r2SCAN run on rock-salt TiN (space group Fm-3m), neutral N interstitial, 32-atom cell, N-rich finished: E_f = 4.70 eV
SevenNet-l3i5 (machine-learned potential) run on YScSi2O7 (space group C2/m), neutral O vacancy (site 5 of 5), 44-atom cell, from the pure elements finished: E_f = 6.26 eV
PBEsol run on rock salt hafnium nitride, neutral B interstitial, 32-atom cell, N-rich (remark: doubtful) finished: E_f = 3.89 eV
PBEsol run on bcc niobium, neutral N interstitial, 32-atom cell, from the pure elements finished: E_f = -2.88 eV
r2SCAN run on AgFeMo₂O₈ (space group P2, No. 3), neutral vacancy on the O sublattice (site 1 of 4), 24-atom cell, from the pure elements (remark: not the ground state; doubtful: it includes the strain energy of another functional's geometry) finished: E_f = 3.26 eV
SevenNet-l3i5+D3(BJ) (machine-learned potential) run on beta-indium monoselenide (space group P6₃/mmc, No. 194), neutral native Se interstitial, under -4.5% of biaxial strain in the (0001) plane, 32-atom cell, In-rich finished: E_f = 1.03 eV
PBEsol run on lanthanum yttrium oxide (space group P1, No. 1), neutral vacancy on the O sublattice (site 1 of 9), 30-atom cell, from the pure elements (remark: doubtful: it includes the strain energy of another functional's geometry) finished: E_f = 6.41 eV
r2SCAN+D3(BJ)-ATM run on Bi₄S₃Te₃ (space group P-1, No. 2), neutral native Bi interstitial, 30-atom cell, from the pure elements (remark: doubtful: it includes the strain energy of another functional's geometry) finished: E_f = 1.93 eV
SevenNet-0 (machine-learned potential) run on Mo₆PtAl (space group Pm-3, No. 200), neutral vacancy on the Mo sublattice, 32-atom cell, from the pure elements finished: E_f = 2.05 eV
PBEsol run on WRu (space group P-6m2), neutral W-on-Ru antisite, 36-atom cell, Ru-rich finished: E_f = 0.84 eV
PBEsol run on ferroelectric LiNbO3 (space group R3c), neutral Li vacancy, 40-atom cell, from the pure elements finished: E_f = 5.21 eV
PBE run on HfTiSi₄ (space group Amm2, No. 38), neutral vacancy on the Si sublattice (next to 2 Hf, 6 Si and 2 Ti), under -2.4% of biaxial strain in the (010) plane (on the ordered crystal's own axes), 30-atom cell, from the pure elements finished: E_f = 1.20 eV
LDA run on ZnIn2Se4 (space group I-4), neutral In-on-Zn antisite, 35-atom cell, from the pure elements (remark: doubtful: it includes the strain energy of another functional's geometry) finished: E_f = 0.84 eV
MACE-MPA-0 (machine-learned potential) run on AlGaN₂ (space group P-4m2, No. 115), neutral vacancy on the Ga sublattice, 32-atom cell, from the pure elements (remark: doubtful: the cell, or its vacuum, may be too small for this result) finished: E_f = 6.23 eV
PBEsol run on YSc₂In₃N₆ (space group P3m1, No. 156), neutral vacancy on the Sc sublattice (site 1 of 2), 36-atom cell, from the pure elements finished: E_f = 9.45 eV
PBEsol run on rubidium calcium fluoride (space group Pm-3m, No. 221), neutral vacancy on the Rb sublattice, 40-atom cell, from the pure elements (remark: doubtful: the cell's symmetry or starting geometry may have kept it from a lower structure) finished: E_f = 6.21 eV